First-principles data

Crystal & Case & Theory & Remark & Result \\
\hline
NH$_{3}$ on the Sc/Si-terminated ScSi(010) surface (c < a < b setting) & - & rev-vdW-DF2 & this method missed its lab check & adsorption energy E$_{ads}$ (negative = bound) -1.03 eV \\
C$_{2}$H$_{6}$ on chlorinated rutile TiO$_{2}$(110) (2.6 terminal Cl and 2.6 bridging Cl per nm²) & molecularly adsorbed at 0.87 per nm² & r2SCAN+rVV10 & not checked against measurements; depends on the slab's thickness & adsorption energy (negative if bound) -0.50 eV \\
CF$_{2}$ on GaN(10$\bar{1}$0) with each top-layer Ga capped by one F and each top-layer N by one H & molecularly adsorbed at 1.01 per nm² & rev-vdW-DF2//r2SCAN+rVV10 & not checked against measurements; at best metastable, as a reacted form is lower in r2SCAN+rVV10; a bond of the surface opens & adsorption energy (negative if bound) -0.92 eV \\
pyridine adsorbed on Si(111), with one OH on each top Si atom & molecularly adsorbed at 0.87 per nm² & r2SCAN+rVV10 & not checked against measurements; an idealized termination & adsorption energy (negative if bound) -0.68 eV \\
Ni(acac)2 adsorbed on Ni/Si-terminated NiSi(111) precovered with 2.6 N(CH3)2 per nm² & 1.54 nm² cell, acac: acetylacetonate & r2SCAN+rVV10//rev-vdW-DF2 & the same calculation in rev-vdW-DF2 missed its lab check on clean surfaces; the layer rearranges into a higher form than its reference, and a lower one may exist; an adsorbed state may be short-lived & adsorption energy E$_{ads}$ (negative = bound) -1.30 eV; ΔE$_{ads}$ relative to the clean surface (positive = weaker adsorption) 1.56 eV \\
BH$_{3}$ on the (0001) surface of ruthenium precovered with 11.8 oxygen atoms per nm² & 1.02 nm² of surface per periodic cell & RPBE//rev-vdW-DF2 & the same calculation in rev-vdW-DF2 missed its lab check on clean surfaces & adsorption energy E$_{ads}$ (negative = bound) -0.79 eV; ΔE$_{ads}$ relative to the clean surface (positive = weaker adsorption) 1.58 eV \\
Al(CH$_{3}$)$_{2}$Cl adsorbed on (110)-oriented, Al/Ir-terminated IrAl after prior adsorption of 7.8 Cl atoms per nm² & 1.02 nm² of surface per periodic cell & RPBE//rev-vdW-DF2 & the same calculation in rev-vdW-DF2 missed its lab check on clean surfaces; the surface itself rearranges; the layer rearranges into a higher form than its reference, and a lower one may exist; an adsorbed state may be short-lived; it may split as it lands & adsorption energy E$_{ads}$ (negative = bound) 2.80 eV; ΔE$_{ads}$ relative to the clean surface (positive = weaker adsorption) 3.67 eV \\
CF$_{3}$CHO on the (111) surface of iridium precovered with 3.9 nitrogen atoms per nm² & 1.03 nm² of surface per periodic cell & rev-vdW-DF2 & this method missed its lab check on clean surfaces & adsorption energy E$_{ads}$ (negative = bound) -0.77 eV; ΔE$_{ads}$ relative to the clean surface (positive = weaker adsorption) 0.36 eV \\